Computed values

[PBEsol] In4AlBi2Sb3 [P1]: mixing energy relative to In4AlSb5 and In4AlBi5 in the I-4 structure = 1.601 meV/atom